[HSE] zinc-blende GaP (F-43m), Si on Ga's site next to a vacancy of Ga, charge 0, spin 1, about Cs symmetry: total spin-up minus spin-down population of the Ga atoms = 0.17 electrons, total spin-up minus spin-down population of the P atoms = 1.83 electrons, total spin-up minus spin-down population of the Si atoms = 0.00 electrons
[HSE] monoclinic gallium oxide, pair made of a Li-for-Ga substitution and a Li-for-Ga substitution, -1 charge state, spin-1/2, at Ga sites with 4 and 4 O neighbors at average distances of 1.84 and 1.84 Å respectively, near-C2 symmetry: total spin-up minus spin-down population of the Ga atoms = -0.02 electrons, total spin-up minus spin-down population of the Li atoms = 0.00 electrons, total spin-up minus spin-down population of the O atoms = 1.02 electrons